Al3InGa2As2P4 (C2, #5) was studied in DFT-PBEsol, where its incompressibility equals 77 GPa.
Within DFT (r2SCAN), LaAuSO2 (P21, #4) is found to have a ⟨ε_∞⟩ of 5.570 and a directionally averaged long-wavelength refractive index of 2.360.
Within evGW0@r2SCAN, MgZn2As2 (P-3m1) (on the lattice of MgZn2P2) is found to have a calculated E_g^dir of 1.999 eV.
NbCr7 (I4/mmm, #139) was studied in PET-OMat-S (machine-learned potential), where its G_VRH equals 93.33 GPa, its Hill-averaged Young's modulus equals 243.4 GPa, its elastic stiffness coefficient c11 equals 322.4 GPa, its elastic stiffness coefficient c12 equals 181.4 GPa, its elastic stiffness coefficient c13 equals 119.8 GPa and its elastic stiffness coefficient c33 equals 378.1 GPa.
Experiment gives ZnTa2O6 (Pbcn) a band gap of 4.36 eV. Within hybrid DFT (HSE06), zinc tantalate (ZnTa2O6) (Imm2, #44) is found to have a calculated E_g^dir of 4.533 eV.
Within MS1, 1T-chromium disulfide is found to have a magnetization M of 0.7 μB per atom.
Mg5Au (P4/mmm, #123) was studied in MACE-MPA-0 (machine-learned potential) (remark: without LO-TO splitting), where its highest optical phonon frequency at Γ equals 230 cm^-1.
Rb2NbSeCl5 (I4mm, #107) was studied in r2SCAN+D3(BJ) (remark: without LO-TO splitting), where its highest optical phonon frequency at Γ equals 347 cm^-1.